DFT results

| compound | space group | system | method | surface formation energy [J/m^2] |
|---|---|---|---|---|
| triclinic CuSeF(001) surface | P-1 | - | DFT (r2SCAN) | 0.39 |
| tetragonal NiZnAl<sub>4</sub>(101) surface | P4/mmm | nonmagnetic calculation | DFT (r2SCAN) | 1.22 |